First-principles data

Compound	Space group	Case	Method	Result
rhombohedral CsBe₄As₃	R3̄m	-	r2SCAN+rVV10	theoretical E_g^dir 1.25 eV
monoclinic gallium sesquiselenide	-	-	a search for surface states (r2SCAN)	theoretical extension of empty surface states into the gap from the conduction band edge 0.00 eV; theoretical energy by which filled surface states extend into the bandgap 0.00 eV; theoretical total extent of surface states into the band gap 0.00 eV
orthorhombic CuHf₂Ge₂Se₆	Pmn2₁	-	r2SCAN+D4	B_0 33 GPa
Ga4As3P	P-43m	(110) surface	r2SCAN+rVV10	surface energy σ 0.90 J/m2
Sc29S35	R-3	-	r²SCAN	B_0 65 GPa
monoclinic Ca₂CdO₃	C2/m	-	r2SCAN+rVV10	net magnetic moment μ 0.00 μB per atom
hexagonal CuZr₂N₃	P6₃/mmc	(213̄0) face	r²SCAN	surface energy σ 1.62 J/m2
triclinic Ag₁₃Zn₂	P1̄	(13̄0) face	r²SCAN	electron work function 4.34 eV